Computed values

Compound	Symmetry	Case	Functional	Computed energy band gap [eV]
cubic ordered Ge₀.₅Sn₂.₅N₄	F4̄3m	under uniaxial strain of +3% in the [001] direction	SCAN	0.49